Calculated properties

Compound	Space group	Case	Theory	Remark	Result
rutile GeO2	P42/mnm	Mn on Ge's site, in its lowest form at each charge	DFT-HSE06	the supercell may bias an open shell's anisotropy; not checked against measurements	slope of the formation energy with tensile biaxial strain in the (001) plane (charge 0) 14 meV/%; slope of the formation energy with tensile strain under uniaxial stress along [100] (charge 0) 4 meV/%
the reaction CHNH* → HCN* + H* on Ni(111)	-	-	r2SCAN+rVV10//rev-vdW-DF2	not checked against measurements	reaction energy (each species adsorbed separately) -0.28 eV
the transition state for diffusion of N into the Ta(110) surface	-	1.6 N atoms/nm², between its most stable site up to 2.15 Å deep and that 2.15 to 4.3 Å deep	rev-vdW-DF2	-	largest displacement of a host atom 0.22 Å; strain energy of the host lattice 0.81 eV
a-SiO<sub>2</sub> with an OH site density of 4.1 sites/nm²	-	methoxo(methyl)bis(methylcyclopentadienyl)hafnium adsorbed on a full inhibitor layer of (dimethylamino)trimethylsilane (bound by SiMe3(NMe2) + H* → SiC3H9* + C2H7N; 2.8 per nm²), 1.45 nm² cell	transition-state theory on r2SCAN+rVV10	not checked against measurements; one patch of a glass that a learned potential made; the slab has a lower form; with estimated vibrations	log10 of the rate constant of molecular desorption in s⁻¹ (150 °C) 11.7
Hf on W's site beside a vacancy of Se in free-standing monolayer 2H-WSe2	-	-	r2SCAN+rVV10	such values missed their lab check	transition level above valence band (-1/-2) 1.44 eV; transition level below conduction band (-1/-2) 0.26 eV; transition level relative to the vacuum level (-1/-2) -3.90 eV
the gas-phase dissociative ionization e⁻ + HfCpF2 → HfF2 + Cp⁺ + 2 e⁻	-	-	CCSD(T)//ωB97X-D3(BJ)	not checked against measurements; the spin-orbit correction may lower a closed shell slightly too much	thermochemical threshold energy at 0 K 12.58 eV
solid Ga(iPr-guan)2(NMe2)	-	molecular crystal, space group P21/c, 4 formula units per primitive cell	r2SCAN+rVV10//rev-vdW-DF2	the same calculation in rev-vdW-DF2 missed its lab check on differences between like compounds	static sublimation energy (no vibrations) 134.8 kJ/mol; sublimation enthalpy at 298 K (estimated as the static energy minus 2RT) 129.9 kJ/mol
P21/c HfO<sub>2</sub> with 3.12% of the cations replaced by Lu and 3.12% by Nb	-	stress-free, one quasi-random Hf30LuNbO64 cell	DFT-HSE06	not checked against measurements	computed band gap (counting any defect levels) 4.58 eV